According to transition-state theory on rev-vdW-DF2//r2SCAN+rVV10, the reaction O-H* + Mo(NtBu)2(NMe2)2 → O-Mo(NtBu)2(NMe2)* + HNMe2 (Mo(NtBu)2(NMe2)2 = bis(tert-butylimido)bis(dimethylamido)molybdenum) on disordered RuO2/Ru(0001) with 3.8 OH nm⁻², a stand-in for ruthenium's native oxide (1.57 nm² supercell, gas pressure 10 Pa) (remark: this method missed its lab check on sticking probabilities; a lower path may exist; includes a change of the surface's moments; its electronic state is in doubt; one patch of a glass that a learned potential made) has an activation energy of the reaction from the adsorbed state, from the local Arrhenius slope at 250 °C of 0.66 eV and a log10[k(250 °C)/s⁻¹] for the adsorbed precursor state reacting of 6.4.
According to transition-state theory on r2SCAN+rVV10, the reaction Ru(dmbd)(CO)3 → Ru(dmbd)(CO)2* + CO (Ru(dmbd)(CO)3 = tricarbonyl(2,3-dimethylbutadiene)ruthenium) on fluorine-terminated TiN(111) with fluorine on every site that the next nitrogen layer would occupy (0.93 nm² supercell, gas pressure 10 Pa) (remark: this method missed its lab check on sticking probabilities; a higher saddle may lie on the way; an upper limit) has an activation energy of the reaction from the adsorbed state, from the local Arrhenius slope at 250 °C of 1.73 eV, a log₁₀ of the Arrhenius prefactor for the surface reaction starting from the adsorbed state, in s⁻¹, at 250 °C of 13.6, a log10[k(250 °C)/s⁻¹] for the adsorbed precursor state reacting of -3.0 and a log10 of the reaction probability per surface collision at 250 °C of -16.1.
According to transition-state theory on rev-vdW-DF2//r2SCAN+rVV10, the reaction MoO2Br2 → MoO2Br* + Br* on bare TaN(100) (cubic, distorted) (1.54 nm² supercell, gas pressure 10 Pa) (remark: this method missed its lab check on sticking probabilities; a structure isn't fully relaxed; its electronic state is in doubt; other bonds change too; the ideal slab's distortion is peculiar to this cell) has an activation energy of the reaction from the adsorbed state, from the local Arrhenius slope at 250 °C of 0.48 eV, a log10[k(250 °C)/s⁻¹] for the adsorbed precursor state reacting of 8.2, a log10 of the back-reaction rate constant in s⁻¹ at 250 °C of 11.0 and a log10(forward TOF / s⁻¹) at 250 °C, without the back reaction of 4.1.
According to transition-state theory on optB88-vdW//r2SCAN+rVV10, the reaction Ru(acac)2(CO)2 → C12H13O6Ru* + H* (by C-H scission; Ru(acac)2(CO)2 = bis(acetylacetonato)dicarbonylruthenium) on clean Mo(110) (1.54 nm² supercell, gas pressure 10 Pa) (remark: r2SCAN+rVV10 missed its lab check on sticking probabilities; a lower path may exist; the adsorbed molecule has a nearly broken bond; with estimated vibrations) has an activation energy of the reaction from the adsorbed state, from the local Arrhenius slope at 250 °C of 0.53 eV and a log10[k(250 °C)/s⁻¹] for the adsorbed precursor state reacting of 6.8.
According to transition-state theory on HSE06-D3(BJ)//r2SCAN+rVV10, the reaction O-H* + MoO2Cl2 → O-MoO2Cl* + HCl at a full inhibitor layer of benzoic acid (bound by PhCOOH + OH* → C7H5O2* + H2O; 3.4 per nm²), less one molecule per cell, on amorphous SiO2 with 4.1 OH per nm² (1.45 nm² cell, gas at 10 Pa) (remark: not checked against measurements; one patch of a glass that a learned potential made; the slab has a lower form; with estimated vibrations) has an activation energy of the reaction from the adsorbed state, from the local Arrhenius slope at 400 °C of 1.14 eV.
According to transition-state theory on optB88-vdW//r2SCAN+rVV10, the reaction RuO4 → RuO3* + O* at a full inhibitor layer of butanoic acid (bound by nPrCOOH → C4H7O2* + ½ H2; 6.3 per nm²), less one molecule per cell, on clean Ru(0001) (1.57 nm² supercell, gas pressure 10 Pa) (remark: not checked against measurements; from a constrained structure, not a true saddle; the adsorbed precursor is ionized, so this holds only at about one per cell; the inhibitors move aside, over an unknown barrier; the rate leaves out the wait in a deeper state, so may be far too fast; the top may be a constrained point on the way into the layer; with estimated vibrations) has an activation energy of the reaction from the adsorbed state, from the local Arrhenius slope at 250 °C of 0.83 eV and a log10[k(250 °C)/s⁻¹] for the adsorbed precursor state reacting of 4.0.
At the transition-state theory on optB88-vdW//r2SCAN+rVV10 level, the reaction [C4H9S]* + MoCl5 → Cl* + [C4H9S]MoCl4 at a full inhibitor layer of butanethiol (bound by BuSH → C4H9S* + ½ H2; 5.4 per nm²), less one molecule per cell, on bare Pt(111) (1.67 nm² cell, gas at 10 Pa) (remark: not checked against measurements; a lower path may exist; from a constrained structure, not a true saddle; the products lie above the transition state; the top may be a constrained point on the way into the layer; with estimated vibrations) shows an activation energy of the reaction from the adsorbed state, from the local Arrhenius slope at 400 °C of 0.38 eV, a log10[k(400 °C)/s⁻¹] for the adsorbed precursor state reacting of 10.7 and a log10 of the reaction probability per surface collision at 400 °C of -3.8.
According to transition-state theory on r2SCAN+rVV10, the reaction Ru(chd)(CO)3 → Ru(chd)(CO)2* + CO (Ru(chd)(CO)3 = tricarbonyl(1,3-cyclohexadiene)ruthenium) on amorphous WO3 with 4.1 OH/nm² (model of the native oxide on W) (1.46 nm² supercell, gas pressure 10 Pa) (remark: this method missed its lab check on sticking probabilities; a lower path may exist; one patch of a glass that a learned potential made) has an activation energy of the reaction from the adsorbed state, from the local Arrhenius slope at 250 °C of 1.73 eV, a log₁₀ of the Arrhenius prefactor for the surface reaction starting from the adsorbed state, in s⁻¹, at 250 °C of 14.2, a log10[k(250 °C)/s⁻¹] for the adsorbed precursor state reacting of -2.5, a log10 of the back-reaction rate constant in s⁻¹ at 250 °C of 7.6 and a log10 of the reaction probability per surface collision at 250 °C of -13.8.